Computed values

[r2SCAN-D4//ωB97X-D3(BJ)] gas-phase dissociative ionization e⁻ + EtOH → CH2CH2OH + H⁺ + 2 e⁻, parent molecule: ethanol: 0 K thermochemical threshold energy = 17.69 eV
[ωB97M-V//r2SCAN+rVV10] a-Al2O3 with a surface OH coverage of 7.2 per nm², reaction O-H* + Si3H8 → O-SiH2(SiH3)* + SiH4, 1.11 nm² cell (remark: not checked against measurements; one patch of a glass that a learned potential made; other bonds change too; the slab has a lower form): E(adsorbed products) − E(separated reactants) = -1.83 eV, overall reaction energy, separated reactants to separated products = -1.46 eV, energy cost of desorbing the volatile by-product = 0.37 eV
[DFT-PBEsol] one adsorbed Ir atom at a B-type step (triangular microfacet) of Ir(111) with an alternating Ir–Sn step edge (remark: the same calculation in r2SCAN+rVV10 missed its lab check on metal adatoms; the adatom is metastable, as it's lower once it enters or rearranges the surface; the added element's arrangement is assumed): adatom binding energy at the foot of the step, relative to the free atom (negative if bound) = -7.148 eV
[r2SCAN on r2SCAN+rVV10 geometries] amorphous SiO2 surface at a coverage of 4.1 OH per nm², surface Si atom (bonded to 3 O, and to C of the adsorbate; 3.5 Å below the adsorbate-free surface's top heavy atom) beside reacted AlEt3 (split into C4H10Al (on O) and C2H5 (on Si)), coverage 0.69 per nm² (remark: one small patch, and a learned potential made the glass; the surface is metastable, as it has a lower form; other products may be lower): Bader atomic charge q(Si) in the electronic ground state = 3.11 e, net Bader charge of the core-ionized silicon atom, core-hole charge included = 2.97 e
[transition-state theory on optB88-vdW//r2SCAN+rVV10] bare Ru(0001) surface, reaction Ru(chd)(CO)3 → C9H7O3Ru* + H* (by C-H scission; Ru(chd)(CO)3 = tricarbonyl(1,3-cyclohexadiene)ruthenium), 1.01 nm² cell, gas at 10 Pa (remark: r2SCAN+rVV10 missed its lab check on sticking probabilities; a lower path may exist; with estimated vibrations): decadic logarithm of the rate coefficient in s⁻¹ for reaction out of the adsorbed state at 250 °C = 2.5
[one-shot HSE06 on r2SCAN+rVV10 orbitals and geometries] a free-standing (110) film of 4 cation layers cut from non-polar orthorhombic (Pbcn) ZrO2, indexed on a 5.0 × 5.6 × 5.2 Å cell, with 3 H2O taken up on each face per 39 Å² cell (remark: not checked against measurements; the Pbcn crystal isn't quite a minimum; it may have no barrier to the lower form; only metastable): E − E_ref (ref.: bulk monoclinic P21/c with isolated H2O at 0 K) = 49.5 meV per cation
[optB88-vdW//rev-vdW-DF2] reaction TiCl4* + Si* → TiCl3* + SiCl* on Si-terminated TiSi(210) (axes b < c < a) (remark: the same calculation in rev-vdW-DF2 missed its lab check; a lower minimum lies just before the saddle): barrier height from the separately adsorbed reactants = 0.88 eV
[transition-state theory on rev-vdW-DF2//r2SCAN+rVV10] amorphous Si3N4 film surface with NH2 and NH site densities of 4.3 and 4.3 nm⁻², respectively, reaction [C5H7O2]* + Ru(C6H6)(chd) → [C5H7O2]Ru(C6H6)* + chd (Ru(C6H6)(chd) = (benzene)(1,3-cyclohexadiene)ruthenium) at a full inhibitor layer of acetylacetone (enol) (bound by Hacac + NH2* → C5H7O2* + NH3; 3.4 per nm²), less one molecule per cell,, 1.16 nm² cell, gas at 10 Pa (remark: not checked against measurements; from a constrained structure, not a true saddle; its edge-sharing tetrahedra may be unusually reactive; one patch of a glass that a learned potential made; the slab has a lower form; the true top may be higher; with estimated vibrations): log10 of the site-normalised net rate (s⁻¹) at 150 °C, parallel reactions not considered = -25.4, log10 of the site-normalised net rate (s⁻¹) at 250 °C, parallel reactions not considered = -20.7, log10 of the site-normalised net rate (s⁻¹) at 350 °C, parallel reactions not considered = -17.5